Simulation summary

crystal  space group  case  functional  remark  result
La2GaN3  C2/c, No. 15  point defect La_i  r2SCAN with HSE06 band edges  further charges may be stable  number of singly occupied orbitals in the +3 charge state 0.00; number of singly occupied orbitals in the +2 charge state 1
Ba2LaBiO6  C2/m, No. 12  point defect H_i, under the most favorable growth conditions for the defect  r2SCAN with HSE06 band edges  further charges may be stable  formation energy at the VBM for charge state +1 -1.49 eV; formation energy at the VBM for charge state -1 4.21 eV
C6H3B3F9K3  P-1, No. 2  (010) slab, terminated by F over KHF  r2SCAN+rVV10  -  isotropic surface stress f (tensile positive) 0.3 N/m
Sr3Zr2O7  I4/mmm, No. 139  (110) slab, terminated by half a plane of O over Sr3Zr2O3  r2SCAN meta-GGA  -  outward relaxation of surface O atoms relative to the slab center -0.55 angstrom
BaNi2P2  I4/mmm  (101) surface, ending in P over Ni  r2SCAN meta-GGA  -  isotropic surface stress f (tensile positive) 1.1 N/m
La3Au3Bi4  I-43d, No. 220  (211) slab, terminated by Bi over La, from the bulk band edges  r2SCAN+rVV10  -  electron affinity (EA) 3.5 eV
Ba10Bi4O3  I4/mmm  (101) surface, ending in Ba over Bi  r2SCAN+rVV10  -  WF 2.0 eV
Ir2S3  Pbcn, No. 60  point defect Ir_i  r2SCAN with HSE06 band edges  -  number of singly occupied orbitals in the +3 charge state 0.00; number of singly occupied orbitals in the +2 charge state 1; number of singly occupied orbitals in the +1 charge state 0.00; number of singly occupied orbitals in the 0 charge state 1; number of singly occupied orbitals in the -1 charge state 0.00
Na2ZnB6O11  C2/c, No. 15  (20-1) slab, terminated by half a plane of B over O  r2SCAN meta-GGA  -  E_surf 0.5 J/m²
Ba4PtTi2O10  Cmce, No. 64  point defect Al_Ti  r2SCAN with HSE06 band edges  -  number of singly occupied orbitals in the +1 charge state 0.00; number of singly occupied orbitals in the 0 charge state 1; number of singly occupied orbitals in the -1 charge state 0.00
bixbyite In2O3  Ia-3  Ti on In's site next to a vacancy of O  HSE06 hybrid DFT  shallow levels aren't counted  maximum stable charge 3 e; lowest charge at which the defect is stable 1 e
zinc-blende GaAs  F-43m  Sn on Ga's site next to Te on As's site  HSE06 hybrid DFT  shallow levels aren't counted  maximum stable charge 2 e; lowest charge at which the defect is stable 0 e
Na4CdU3N8  R-3m, No. 166  point defect H_i  HSE06 hybrid DFT  -  charge-state transition level (+1/0) referenced to the VBM 0.70 eV; donor ionization energy (+1/0) 1.57 eV
SrPb2O2Br2  C2/m, No. 12  -  r2SCAN+rVV10  -  E_f -1.8 eV per atom
orthorhombic Sr2Si  -  point defect B_Si  r2SCAN with HSE06 band edges  -  charge-state transition level (+2/0) referenced to the VBM 0.46 eV; charge-state transition level (+2/0) under the CBM 0.36 eV; acceptor ionization energy (0/-1) 0.70 eV; charge-state transition level (0/-1) under the CBM 0.11 eV
β-TaON  -  single N ↔ O site swap, charge: 0  r2SCAN meta-GGA  -  E_f (close antisite pair) 0.71 eV
Ba2MgC6O6N6  R-3, No. 148  point defect V_N, in equilibrium with the host's decomposition products  r2SCAN with HSE06 band edges  further charges may be stable  formation energy at the VBM for charge state +1 -0.56 eV; formation energy at the VBM for charge state 0 2.46 eV; formation energy at the VBM for charge state -1 6.55 eV
AlxGa1−xN (x = 0.25)  P6_3mc, No. 186  random mixed crystal  r2SCAN meta-GGA  -  mean separation between nearest-neighbor aluminum and nitrogen atoms 1.90 angstrom; mean separation between nearest-neighbor gallium and nitrogen atoms 1.95 angstrom
hexagonal Mn3Sn  P6_3/mmc, No. 194  Zr in dilute solid solution  r2SCAN meta-GGA  it replaces Mn; with a chemical potential of 0.0 eV for the replaced atom  heat of solution ΔH_sol from the pure element -0.49 eV
ZnBe2S3  Fdd2, No. 43  point defect Pm_Zn  HSE06 hybrid DFT  further charges may be stable; 4f levels left out  charge-state transition level (+1/0) referenced to the VBM 3.47 eV; donor ionization energy (+1/0) 0.63 eV; acceptor ionization energy (0/-1) 3.99 eV; charge-state transition level (0/-1) under the CBM 0.11 eV
gamma-Nb5Si3  -  (10-11) slab, terminated by 2 Nb over Si  r2SCAN meta-GGA  -  WF 3.8 eV
Ba2Si5N8  Pmn21  Si vacancy, site 2a at 0 0.6 0.47  r2SCAN with HSE06 band edges  further charges may be stable  charge-state transition level (-3/-4) referenced to the VBM 2.85 eV; charge-state transition level (-3/-4) under the CBM 1.28 eV
Ca3Ti2O7  Cmc21  (110) surface, ending in O (out of CaO) over Ca (out of CaO) and O, from the bulk band edges  HSE06 hybrid DFT  -  ionization potential (IP) 6.9 eV
SrCaZnSbAs  Cmc2_1, No. 36  (100) slab, terminated by SrCaZnSbAs over SrCaZnSbAs  r2SCAN+rVV10  -  E_surf 0.9 J/m²
Cu2O  Pn-3m  W migration by the interstitial mechanism, cuprite, charge +2  r2SCAN meta-GGA  At the lowest form or the saddle a carrier is only weakly bound, and spreads over much of the supercell; The lowest form's or the saddle's largest moves, in the smaller cell and then in HSE06, add up to over 0.8 Å, so HSE06's value is less sure  migration barrier for 3D diffusion 1.34 eV
zinc-blende InP  -  F_i diffusion, singly negative  r2SCAN meta-GGA  -  migration barrier for 3D diffusion 1.10 eV
CuDy3GeSe7  P63, hexagonal  antisite Ge on the Dy sublattice, in the growth that favours it most  r2SCAN with HSE06 band edges  further charges may be stable  formation energy at the VBM for charge state +1 1.88 eV; formation energy at the VBM for charge state 0 1.27 eV; formation energy at the VBM for charge state -1 1.65 eV
wurtzite ZnTe  -  point defect Al_Zn, under the most favorable growth conditions for the defect  r2SCAN+rVV10 with HSE06 band edges  -  formation energy at the VBM for charge state +1 -0.77 eV; formation energy at the VBM for charge state 0 1.54 eV; formation energy at the VBM for charge state -1 3.33 eV
AgMg2InTe4  I-42m, No. 121  point defect V_Ag  HSE06 hybrid DFT  further charges may be stable  acceptor ionization energy (0/-1) 0.15 eV; charge-state transition level (0/-1) under the CBM 1.91 eV
Ti3O  P-31c  dilute Si solute  r2SCAN meta-GGA  it replaces Ti  dissolution energy at saturation 2.36 eV; volume change 0.2 Å³ per solute atom
VxSn1−xO2 (x = 0.875)  Pmma, No. 51  random mixed crystal  r2SCAN+U  The cell didn't keep the structure that is given, since the atoms of one kind of site moved 0.20 Å together, so its values are those of a distorted form  E_f -2.4 eV per atom
M'-LuTaO4  -  point defect F_O, Wyckoff position 4g (0.25, 0.08, 0.59)  r2SCAN with HSE06 band edges  -  charge-state transition level (+1/0) referenced to the VBM 4.49 eV; donor ionization energy (+1/0) 1.27 eV